Computed values

Crystal	Space group	Case	Functional	Remark	Hole conductivity effective mass (directional harmonic mean) [m_e]
ScPb2NbO6	Pmm2	+1.6% uniaxial strain along [010], other dimensions held	TPSS	doubtful	0.550